First-principles data

compound, case, functional, remark, "adsorption energy for molecular (undissociated) adsorption, negative if favourable [eV]"
TiN(100) (clean surface), "tricarbonyl(1,3-cyclohexadiene)ruthenium adsorbed on a full inhibitor layer of ethanol (bound by EtOH → C2H5O* + ½ H2; 6.7 per nm²), simulation cell cross-section 1.78 nm²", optB88-vdW//r2SCAN+rVV10, not checked against measurements; its electronic state is in doubt, -0.61